Calculated properties

Compound	Case	Functional	Remark	Result
inward migration of O at the RuAl(100) surface with Al termination	O overlayer of areal density 5.6 nm⁻² (4 atoms per cell), most weakly held atom penetrating from its optimal site on the surface to its optimal site no more than 2.15 Å beneath it, remainder left adsorbed	rev-vdW-DF2 + harmonic transition-state theory	not checked against measurements; rough, as the saddle is mainly a motion of other atoms; the saddle leads to a state with another adatom moved	log₁₀ k (T = 200 °C, k in s⁻¹) -20.0; log₁₀ k (T = 300 °C, k in s⁻¹) -14.3; log₁₀ k (T = 400 °C, k in s⁻¹) -10.3
inward diffusion of Si at the Rh(110) surface	1.6 Si atoms/nm², from its most stable site on the surface to that 2.15 to 4.3 Å deep	BEEF-vdW + harmonic transition-state theory on rescaled rev-vdW-DF2 geometries and vibrations	not checked against measurements; a whole plane shifted sideways, so it may depend on the slab's size; the saddle leads to a state with a displaced host atom	log₁₀ k (T = 200 °C, k in s⁻¹) -25.1; log₁₀ k (T = 300 °C, k in s⁻¹) -18.6; log₁₀ k (T = 400 °C, k in s⁻¹) -14.0
oxygen diffusion from below toward the Pd(111) surface	10.1 at./nm² of adsorbed O (6 per simulation cell), weakest-bound atom migrating from the deeper (2.15–4.3 Å) to the shallower (≤ 2.15 Å) subsurface region, most stable site in each, others as surface spectators	RPBE + harmonic transition-state theory on rescaled rev-vdW-DF2 geometries and vibrations	not checked against measurements; the saddle leads to a state with another adatom moved	log₁₀ k (T = 200 °C, k in s⁻¹) 8.7; log₁₀ k (T = 300 °C, k in s⁻¹) 9.5; log₁₀ k (T = 400 °C, k in s⁻¹) 10.0
outward migration of phosphorus at the Si/Ti-terminated (0001) surface of Ti5Si3	2.1 P/nm², most stable site at 2.15–4.3 Å depth → most stable site at depth ≤ 2.15 Å	r2SCAN+rVV10 + harmonic transition-state theory on rescaled rev-vdW-DF2 geometries and vibrations	not checked against measurements; the slab may have a lower magnetic state	log₁₀ k (T = 200 °C, k in s⁻¹) -25.5; log₁₀ k (T = 300 °C, k in s⁻¹) -18.7; log₁₀ k (T = 400 °C, k in s⁻¹) -14.0
outward diffusion of N at the Pt(111) surface	the most weakly bound atom of an adsorbed layer of 10.6 N atoms/nm² (5 per cell), with the others left on the surface, from its most stable site 2.15 to 4.3 Å deep to that up to 2.15 Å deep	BEEF-vdW + harmonic transition-state theory on rescaled rev-vdW-DF2 geometries and vibrations	not checked against measurements	log₁₀ k (T = 200 °C, k in s⁻¹) -4.9; log₁₀ k (T = 300 °C, k in s⁻¹) -1.7; log₁₀ k (T = 400 °C, k in s⁻¹) 0.6
outward diffusion of O at the W(100) surface	1.2 O atoms/nm², from its most stable site up to 2.15 Å deep to that on the surface	r2SCAN+rVV10 + harmonic transition-state theory on rescaled rev-vdW-DF2 geometries and vibrations	the same calculation in rev-vdW-DF2 missed its lab check	log₁₀ k (T = 200 °C, k in s⁻¹) 4.9; log₁₀ k (T = 300 °C, k in s⁻¹) 6.2; log₁₀ k (T = 400 °C, k in s⁻¹) 7.1
inward O diffusion at the tetragonal MoSi2(110) surface with Mo/Si termination	1.9 O atoms/nm², from the lowest-energy site within 2.15 Å below the surface to the lowest-energy site at a depth of 2.15–4.3 Å	BEEF-vdW + harmonic transition-state theory on rescaled rev-vdW-DF2 geometries and vibrations	not checked against measurements; a host atom moved far off its site	log₁₀ k (T = 200 °C, k in s⁻¹) -14.8; log₁₀ k (T = 300 °C, k in s⁻¹) -10.0; log₁₀ k (T = 400 °C, k in s⁻¹) -6.6
non-crystalline Ga2O3	reaction Ga-O + NH3 → Ga-NH2 + H-O of one molecule with one Ga-O bond, for one 1.78 Å Ga–O bond chosen for its low-energy transition state, attacked Ga coordinated by 4 O, leaving O by 2 Ga, Ga–O–Ga angle 140°	transition-state theory on r2SCAN+rVV10	not checked against measurements; a learned potential made the glass; other bonds change too; the search is unsure in glasses with a metal; the attacked bond doesn't fully break; no tunnelling or back reaction	common logarithm of the rate constant in s⁻¹ at T = 400 °C, given a molecule neighboring the bond 10.9; log10 per-bond rate (s⁻¹, equilibrated with 1 bar of gas, 400 °C) 2.8; common logarithm of the rate constant in s⁻¹ at T = 900 °C, given a molecule neighboring the bond 11.9; log10 per-bond rate (s⁻¹, equilibrated with 1 bar of gas, 900 °C) 3.6
non-crystalline Hf2Si2O5N2	reaction Hf-O + H2 → Hf-H + H-O of one molecule with one Hf-O bond, for one 2.21 Å Hf–O bond chosen for its low-energy transition state, attacked Hf coordinated by 6 O, leaving O by 3 Hf, Hf–O–Hf angles 99° and 137° to that bond	transition-state theory on r2SCAN+rVV10	not checked against measurements; a learned potential made the glass; other bonds change too; the search is unsure in glasses with a metal; the attacked bond doesn't fully break; a higher saddle may lie on the way; no tunnelling or back reaction	common logarithm of the rate constant in s⁻¹ at T = 400 °C, given a molecule neighboring the bond 5.4; log10 per-bond rate (s⁻¹, equilibrated with 1 bar of gas, 400 °C) 1.0; common logarithm of the rate constant in s⁻¹ at T = 900 °C, given a molecule neighboring the bond 8.1; log10 per-bond rate (s⁻¹, equilibrated with 1 bar of gas, 900 °C) 3.4
outward diffusion of O at the Si-terminated ZrSi2(021) surface	axes c < a < b, the most weakly bound atom of an adsorbed layer of 9.8 O atoms/nm² (6 per cell), with the others left on the surface, from its most stable site up to 2.58 Å deep to that on the surface	r2SCAN+rVV10 + harmonic transition-state theory on rescaled rev-vdW-DF2 geometries and vibrations	not checked against measurements; metastable, as a structure with a displaced host atom lies lower; magnetic, but relaxed without spin	log₁₀ k (T = 200 °C, k in s⁻¹) 9.0; log₁₀ k (T = 300 °C, k in s⁻¹) 9.7; log₁₀ k (T = 400 °C, k in s⁻¹) 10.2
a-SiCN:H with 21 at.% H (modeled as Si46N32C26H28)	reaction Si-C + H2 → Si-H + H-C of one molecule with one Si-C bond, attack on Si bonded to 2 N and 2 C, cleaving one typical 1.91 Å bond to C that carries 1 H and 3 Si, at 97°, 112° and 127° to that bond	transition-state theory on r2SCAN+rVV10	not checked against measurements; the glass is a bond-switching model; other bonds change too; this glass's gap and easiest reactions may be those of defects; may be several orders of magnitude too high; no tunnelling or back reaction	common logarithm of the rate constant in s⁻¹ at T = 25 °C, given a molecule neighboring the bond -36.3; log10 per-bond rate (s⁻¹, equilibrated with 1 bar of gas, 25 °C) -40.1
non-crystalline WO3	reaction W-O + NH3 → W-NH2 + H-O of one molecule with one W-O bond, for one 1.94 Å W–O bond chosen for its low-energy transition state, attacked W coordinated by 5 O, leaving O by 2 W, W–O–W angle 105°	transition-state theory on r2SCAN+rVV10	not checked against measurements; a learned potential made the glass; other bonds change too; its cells are open ones, with large voids; the search is unsure in glasses with a metal; no tunnelling or back reaction	common logarithm of the rate constant in s⁻¹ at T = 400 °C, given a molecule neighboring the bond 5.0; common logarithm of the rate constant in s⁻¹ at T = 900 °C, given a molecule neighboring the bond 8.3
inward diffusion of H at the Ru(10-10) surface	the most weakly bound atom of an adsorbed layer of 14.4 H atoms/nm² (10 per cell), with the others left on the surface, from its most stable site up to 2.15 Å deep to that 2.15 to 4.3 Å deep, no tunneling	rev-vdW-DF2 + harmonic transition-state theory	not checked against measurements	log₁₀ k (T = 200 °C, k in s⁻¹) 4.9; log₁₀ k (T = 300 °C, k in s⁻¹) 6.3; log₁₀ k (T = 400 °C, k in s⁻¹) 7.3
F diffusing inward at the Si-terminated C49-TiSi2(021) surface	axes a < c < b, 1.2 F atoms/nm², from its most stable site on the surface to that up to 2.37 Å deep	r2SCAN+rVV10 + harmonic transition-state theory on rescaled rev-vdW-DF2 geometries and vibrations	not checked against measurements; the real surface would probably be partly covered by its own adatoms	log₁₀ k (T = 200 °C, k in s⁻¹) -23.4; log₁₀ k (T = 300 °C, k in s⁻¹) -17.1; log₁₀ k (T = 400 °C, k in s⁻¹) -12.7
methyl-terminated OSG (SiCOH) with Me/Si ≈ 0.33 (Si30C10O55H30 cell)	reaction Si-CH3 + H2S → Si-SH + CH4 of one molecule with one Si-CH3 bond, one bond chosen for a low TS, 1.84 Å long, coordination 3 O + 1 C at the attacked Si and 3 H + 1 Si at the leaving C, angles to the bond at that C 109°, 111°, 112°	transition-state theory on r2SCAN+rVV10	not checked against measurements; the glass is a bond-switching model; may be several orders of magnitude too high; no tunnelling or back reaction	common logarithm of the rate constant in s⁻¹ at T = 25 °C, given a molecule neighboring the bond -29.0; log10 per-bond rate (s⁻¹, equilibrated with 1 bar of gas, 25 °C) -29.2
inward migration of F at the NiAl(100) surface with Al termination	4.5 F/nm² adlayer (3/cell), weakest-bound atom, subsurface ≤ 2.15 Å deep → 2.15–4.3 Å deep, most stable site of each range, rest on the surface	BEEF-vdW + harmonic transition-state theory on rescaled rev-vdW-DF2 geometries and vibrations	not checked against measurements; metastable, as a structure with another adatom moved lies lower	log₁₀ k (T = 200 °C, k in s⁻¹) 1.8; log₁₀ k (T = 300 °C, k in s⁻¹) 3.7; log₁₀ k (T = 400 °C, k in s⁻¹) 5.0
amorphous ZrSiO4	reaction Si-O + H2 → Si-H + H-O of one molecule with one Si-O bond, at one 1.67 Å bond picked as typical, with the attacked Si bonded to 4 O, and the leaving O to 1 Si and 2 Zr at angles of 126° and 129° to the bond	transition-state theory on r2SCAN+rVV10	not checked against measurements; a learned potential made the glass; the search is unsure in glasses with a metal; includes the molecule's move from another atom, where it may react more easily; no tunnelling or back reaction	common logarithm of the rate constant in s⁻¹ at T = 400 °C, given a molecule neighboring the bond -4.8; common logarithm of the rate constant in s⁻¹ at T = 900 °C, given a molecule neighboring the bond 2.5
amorphous SiOCN with 11% H (modelled as Si40O40N18C10H14)	reaction Si-C + HCl → Si-Cl + H-C of one molecule with one Si-C bond, at one 1.88 Å bond picked as typical, with the attacked Si bonded to 2 O, 1 N and 1 C, and the leaving C to 4 Si at angles of 105°, 111° and 122° to the bond	transition-state theory on r2SCAN+rVV10	not checked against measurements; the glass is a bond-switching model; may be several orders of magnitude too high; the highest of 2 saddles; rough, as the saddle's unstable mode wasn't resolved; a higher saddle may lie on the way; no tunnelling or back reaction	common logarithm of the rate constant in s⁻¹ at T = 25 °C, given a molecule neighboring the bond -26.1; log10 per-bond rate (s⁻¹, equilibrated with 1 bar of gas, 25 °C) -26.3
indiffusion of atomic phosphorus at the silicon/titanium-terminated TiSi(210) surface	axes b < c < a, 1.0 P atoms/nm², from its most stable site on the surface to that up to 2.15 Å deep	rev-vdW-DF2 + harmonic transition-state theory	not checked against measurements; a lower route may have been missed; the saddle leads to a state with a displaced host atom	log₁₀ k (T = 200 °C, k in s⁻¹) -18.1; log₁₀ k (T = 300 °C, k in s⁻¹) -12.8; log₁₀ k (T = 400 °C, k in s⁻¹) -9.0
inward migration of H at the PtSi(011) surface with Si termination	axes b < a < c, the most weakly bound atom of an adsorbed layer of 10.1 H atoms/nm² (8 per cell), with the others left on the surface, from its most stable site on the surface to that up to 2.37 Å deep, no tunneling	rev-vdW-DF2 + harmonic transition-state theory	not checked against measurements; metastable, as a structure with two adatoms bonded lies lower	log₁₀ k (T = 200 °C, k in s⁻¹) -1.6; log₁₀ k (T = 300 °C, k in s⁻¹) 0.9; log₁₀ k (T = 400 °C, k in s⁻¹) 2.7
a-SiO_x with x = 1.5 (simulation cell: Si44O66)	reaction Si-O + HCl → Si-Cl + H-O of one molecule with one Si-O bond, for a single 1.66 Å bond selected for its low transition-state energy, attacked Si coordinated by 3 O and 1 Si, leaving O by 2 Si, Si–O–Si angle 121°	transition-state theory on r2SCAN+rVV10	not checked against measurements; the glass is a bond-switching model; may be several orders of magnitude too high; rough, as the saddle's unstable mode wasn't resolved; a higher saddle may lie on the way; no tunnelling or back reaction	common logarithm of the rate constant in s⁻¹ at T = 25 °C, given a molecule neighboring the bond 2.4; log10 per-bond rate (s⁻¹, equilibrated with 1 bar of gas, 25 °C) -4.0
inward diffusion of O at the Sc-terminated ScSi(010) surface	axes c < a < b, 1.7 O atoms/nm², from its most stable site on the surface to that up to 2.15 Å deep	r2SCAN+rVV10 + harmonic transition-state theory on rescaled rev-vdW-DF2 geometries and vibrations	not checked against measurements; run without spin, though it may be magnetic	log₁₀ k (T = 200 °C, k in s⁻¹) -11.8; log₁₀ k (T = 300 °C, k in s⁻¹) -7.5; log₁₀ k (T = 400 °C, k in s⁻¹) -4.5
outward H diffusion at the Al-terminated (110) facet of γ-TiAl	indices of the four-atom cell, the most weakly bound atom of an adsorbed layer of 10.2 H atoms/nm² (7 per cell), with the others left on the surface, from its most stable site 2.15 to 5 Å deep to that up to 2.15 Å deep, no tunneling	RPBE + harmonic transition-state theory on rescaled rev-vdW-DF2 geometries and vibrations	not checked against measurements	log₁₀ k (T = 200 °C, k in s⁻¹) 6.8; log₁₀ k (T = 300 °C, k in s⁻¹) 7.9; log₁₀ k (T = 400 °C, k in s⁻¹) 8.6
O outdiffusion at Ir(211) (stepped surface)	5.5 at./nm² of adsorbed O (4 per simulation cell), weakest-bound atom migrating from the deeper (2.15–4.3 Å) to the shallower (≤ 2.15 Å) subsurface region, most stable site in each, others as surface spectators	RPBE + harmonic transition-state theory on rescaled rev-vdW-DF2 geometries and vibrations	not checked against measurements	log₁₀ k (T = 200 °C, k in s⁻¹) -7.7; log₁₀ k (T = 300 °C, k in s⁻¹) -4.0; log₁₀ k (T = 400 °C, k in s⁻¹) -1.5